1. P42/mnm MgH2(100) on Fm-3m PbS(100): r2SCAN+rVV10 work of separation 0.33 J/m², shortest distance across 2.58 Å, interface dipole 0.63 eV
2. stannite-type Ag₂ZnSnS₄ (001) with a tetragonal Cu₂ZnGeSe₄ (001) overlayer: r2SCAN+rVV10 with HSE06 band edges valence offset (film less substrate) 0.75 eV, conduction offset (film less substrate) 0.22 eV
3. Pd/AlGaSb₂ (110): DFT (r2SCAN) interface energy -2.58 J/m²
4. GaN channel with an amorphous Hf₀.₈Zr₀.₂O₁.₇₁N₀.₁₉ dielectric: r2SCAN with hybrid band edges (remark: a learned potential made the glass; this method failed a lab check: barrier for electrons) electron barrier 1.497 eV
5. Si→Te substitution at the NiSi(100)/Si(111) junction interface, impurity sheet density 1.3×10¹⁴ cm⁻²: hybrid DFT (HSE06) (remark: an idealized interface; the same calculation in r2SCAN failed its lab check) electron barrier 0.41 eV, hole barrier 0.74 eV
6. orthorhombic GeS (001) with a cubic LiBr (100) overlayer: r2SCAN+rVV10 with HSE06 band edges valence offset (film less substrate) -2.01 eV, conduction offset (film less substrate) 2.43 eV
7. InSb channel with an amorphous Ga₀.₅Si₀.₅O₁.₀₇N₀.₄₆ dielectric: r2SCAN with hybrid band edges (remark: a learned potential made the glass; this method failed its lab check) electron barrier 2.907 eV, hole barrier 2.369 eV
8. TiSb₂/4H-SiC (0001̄): DFT (r2SCAN) interface energy 1.80 J/m²